Calculations on the (11-20) surface of RhAl3S6 (R-3) (12.0 Å film) with DFT-PBEsol yield a surface energy γ of 0.7 J/m2.
Calculations on a (100) slab of tetragonal NpAsS (P4/nmm) (5.7 Å thick layer) with optB86b-vdW+SOC yield a magnetic moment of 1.0 μB/atom.
Calculations on tetragonal Ti2MoAl (P4/mmm) with DFT-HSE06 yield a calculated bandgap energy of 0.0 eV.
Calculations on a (110) slab of cubic YScPt2 (Fm-3m) (7.1 Å thick layer) with DFT-r2SCAN yield a surface energy γ of 1.2 J/m2.
With WC, we obtain for W_Nb in monoclinic NbMo5 (C2/m) (on 1 of 6 sublattice sites) an average DOS within approximately ±0.4 eV of the Fermi level of 0.584 states/eV per atom.
Calculations on monoclinic Sb4ScBi3Se6Te6 (Pm) with HSE06+D3 yield a mean atomic volume of 30 Å³ per atom.
With DFT-r2SCAN, we obtain for a (110) slab of monoclinic MnCo4Pd (P2/m) (8.9 Å thick layer) a surface energy γ of 2.0 J/m2.
Calculations on monoclinic Ba3Sr3TiO8 (C2/m) with DFT-HSE06 (remark: doubtful: two programs disagree under PBEsol) yield a formation energy referenced to the Fm-3m phases of Sr6TiO8 and Ba6TiO8 of 26.72 meV per atom.